Computed values

[HSE06+rVV10 on r2SCAN+rVV10 geometries] one Cu atom on free-standing monolayer 1T-HfSe2 with one Se vacancy in the upper face, where it lands from above, in a periodic sheet of 47 atoms (remark: the spin state depends on the k-mesh): highest filled level relative to the vacuum (on the atom's side) = -4.99 eV, lowest empty level relative to the vacuum (on the atom's side) = -4.70 eV
[rev-vdW-DF2//r2SCAN+rVV10] alpha-cristobalite SiO2 (101) surface, single silanol coverage 4.9 /nm², reaction O-H* + SiMe2(NMe2)2 → O-SiMe2(NMe2)* + HNMe2 (first ligand exchange), 1.63 nm² surface cell (remark: r2SCAN+rVV10 missed its lab check on barriers; a higher saddle may lie on the way; includes a rearrangement after desorption): overall barrier (largest rise from any state to a later one, desorption included) = 0.53 eV
[rev-vdW-DF2] N in place of one Ti atom 4.2 Å below the Al-terminated γ-TiAl(110) surface, indices of the four-atom cell, N relaxes off the site (remark: this method missed its lab check on pure metals): substitution energy (N taken from gaseous NH3 minus 3/2 H2, Ti returned to solid Ti) = 0.35 eV
[RPBE//r2SCAN+rVV10] rearranged form of bare monoclinic HfO2(001), after replacing 11.4 O per nm² by S, reaction O(surface) + H2S(g) → S(surface) + H2O(g), 1.05 nm² surface cell (remark: not checked against measurements; a rebuilt layer, which a real surface needn't reach): mean reaction energy (from zero up to this coverage) = 0.50 eV, mean reaction energy (from 8.5 per nm² up to this coverage) = 0.83 eV
[HSE06 on r2SCAN geometries] a-InGaZnO4 obtained at a quenching rate of 270 K ps⁻¹, O atom (bonded to 1 In, 1 Ga and 1 Zn; 3.71 Å from the defect) at an O vacancy (charge +2; the missing O was bonded to 3 In; nearest metals In at 2.3 Å, In at 2.5 Å, In at 2.7 Å, In at 3.2 Å and Ga at 3.5 Å) (remark: such values missed their lab check; a learned potential made the glass): quadrupole coupling C_Q of ¹⁷O = 4.49 MHz
[r2SCAN+rVV10//rev-vdW-DF2] reaction Ti(N(CH3)2)2(NH)Cl2* → Ti(N(CH3)2)2(NH)Cl* + Cl* on N/Ti-terminated TiN(100) (remark: this method puts whole depositions too far uphill): reaction energy (each species adsorbed separately) = -0.24 eV
[RPBE-D3//r2SCAN+rVV10] Sn(NMe2)4 adsorbed on β-Si3N4(0001) with 6.0 NH2 and 6.0 NH per nm², coverage 0.67 per nm², intact (remark: not checked against measurements): adsorption energy (negative if bound) = -0.91 eV
[B2GP-PLYP-D3(BJ)//ωB97X-D3(BJ)] gas-phase dissociative ionization e⁻ + PHMe → PH + CH3⁺ + 2 e⁻ (remark: not checked against measurements): thermochemical threshold energy at 0 K = 12.55 eV
[r2SCAN+rVV10] BSG dielectric containing four boron atoms per 15 silicon atoms (represented by Si30B8O72), one Ar atom, static geometry at the minimum-energy site of one simulation cell, centre 3.22 Å from the closest atom of the guest-free glass, closest contact Ar···O = 3.27 Å (remark: the glass is a bond-switching model): harmonic wavenumber of the guest with the glass held still (highest mode) = 80 cm-1, harmonic wavenumber of the guest with the glass held still (2nd highest mode) = 70 cm-1, harmonic wavenumber of the guest with the glass held still (3rd highest mode) = 40 cm-1
[TASK on r2SCAN geometries] SiGe (F-43m) with N on 1.56% of the Si sites (3.7×10²⁰ cm⁻³), ordered alloy, periodic array of neutral dopants, at the undoped r2SCAN lattice, no spin-orbit coupling (remark: not checked against measurements): shift of the valence band edge on doping (aligned at the host's cores) = -0.027 eV, spectral weight kept by the valence band edge = 97 %, share of the valence band edge on N = 0.9 %, shift of the conduction band edge on doping (aligned at the host's cores) = 0.014 eV, spectral weight kept by the conduction band edge = 79 %, share of the conduction band edge on N = 2.0 %
[rev-vdW-DF2] bare p(2x2) Si(100) slab with buckled Si–Si dimers, band of the rock of CH3 bonded to Si (mixed with the antisymmetric Si-C stretch of CH3 bonded to Si; the 3rd highest in wavenumber of 3 such; 2 modes per cell) at the reacting site after the step SiMe3(NMe2) → SiMe3* + NMe2*, cell area 1.2 nm² (remark: not checked against measurements; the product may have lower forms): infrared intensity (per cell, field normal to the surface) = 0.2 km/mol
[LAK on r2SCAN geometries] amorphous In-Ga-Zn oxide (In:Ga:Zn = 1:3:6), O atom (bonded to 1 In and 3 Zn at 2.01 to 2.23 Å), defect-free, quenched sample 2 (remark: such values missed their lab check; a learned potential made the glass): quadrupole coupling C_Q of ¹⁷O = -2.54 MHz
[r2SCAN+rVV10] monoclinic Hf0.5Zr0.5O2, space group P21/c, with Ti substituted on 6.25% of the cation sublattice, polar-phase (001) in-plane lattice, ε_∥ = -3%, this phase in its lowest-energy epitaxial orientation, single quasirandom Hf15Zr15Ti2O64 supercell: effective coordination number of O = 3.3, mean bond length of O = 2.096 Å
[HSE06] V_O defect in a stack of a-SiO2 sandwiched between TaN(001) electrodes, with added O at an areal density of 4.0 nm⁻², interface 2, 2.0 Å from the electrode's outermost plane, site bonded to 1 Si and 1 Ta, 8.0×10¹³ /cm² (remark: one site in one model; not checked against measurements): formation energy at the electrode's Fermi level (against O2 molecules) = 5.46 eV, energy to move this site's O to the nearer interface (negative if favourable) = 2.16 eV
[rev-vdW-DF2//r2SCAN+rVV10] bare Ge(100), with buckled dimers (p(2×2)), SiCl4 adsorbed, 1.28 nm² cell (remark: this method missed its lab check on desorption): molecular adsorption energy (negative if bound) = -0.39 eV
[r2SCAN+rVV10//rev-vdW-DF2] CH2CH2OH/Ni(111) adsorption system (remark: the same calculation in rev-vdW-DF2 missed its lab check): formation energy (against CH4(g), H2O(g) and H2(g)) = 1.71 eV